vacuum-separated ZrO2 (100) slab containing 6 cation planes and constructed from the antipolar orthorhombic structure (space group Pbca), 1 O removed from each face of the 27 Å² slab cell with 2 Cl added for each one, indexed using cell edges of 10.1, 5.3 and 5.1 Å; one-shot HSE06 on r2SCAN+rVV10 orbitals and geometries (remark: not checked against measurements; the bare film is only metastable); energy of the exchange reaction between the bare film and HCl, evolving H2O, per O replaced by 2 Cl (negative if exothermic) -1.347 eV; ionisation energy change ΔIE from the bare film (bulk band-edge reference, two-face average) 1.26 eV
slab model of the tetragonal Hf0.5Zr0.5O2 (101) surface (P42/nmc, free-standing, 5 cation layers), indices based on a 3.6 × 3.6 × 5.2 Å unit cell, alternating Hf/Zr layers, 4 extra O (peroxo) per 45 Å² on each side; PBEsol on r2SCAN+rVV10 geometries (remark: not checked against measurements; the bare film is only metastable; it may have no barrier to the lower form; only metastable); energy of the peroxide-bearing film minus that of the bare film and the O2 consumed, per added O 0.385 eV
a free-standing (101) film of 5 cation layers cut from tetragonal (P42/nmc) HfO2, indexed on a 3.6 × 3.6 × 5.2 Å cell, with 2 × (O replaced by 2 F) on each face per 45 Å² cell; LDA on r2SCAN+rVV10 geometries (remark: not checked against measurements; the bare film is only metastable; it may have no barrier to the lower form; only metastable); energy of the exchange reaction between the bare film and HF, evolving H2O, per O replaced by 2 F (negative if exothermic) -2.206 eV